DFT (r2SCAN) predicts that Mg5Cu2Ga5 [C2/m] has a permittivity at 633 nm (ε1) of -17 and a permittivity at 633 nm (ε2) of 23.
r2SCAN+rVV10 gives Rb3AcPu2S6 [No. 12] an electron effective mass of 11.00 electron masses.